Simulation summary

With DFT-r2SCAN, we obtain for ordered Sr₀.₂Ca₀.₈O (I4/m, no. 87) a mean atomic volume of 14 Å3/atom. Calculations on CsCuMo₃O₁₀ (P2₁/m, no. 11) with DFT-HSE06 yield a mean atomic volume of 15 Å3/atom. With DFT-r2SCAN, we obtain for PdAuSb3 (Pm) a mean atomic volume of 24 Å3/atom. With DFT-r2SCAN, we obtain for TaNiGe (Pnma) a mean atomic volume of 14 Å3/atom. Calculations on BaO₆Sr₂ (P1̄, no. 2) with DFT-r2SCAN yield a mean atomic volume of 15 Å3/atom. Calculations on MgTa₂F₁₂·2H₂O (P1̄, no. 2) (spin polarization neglected) with r2SCAN+rVV10 yield a mean atomic volume of 12 Å3/atom. Calculations on CuTe₁₀Ti₅ (Cm, no. 8) with DFT-r2SCAN yield a mean atomic volume of 27 Å3/atom. Calculations on DyRuSi2 (Cmcm) with DFT-PBEsol yield a mean atomic volume of 17 Å3/atom.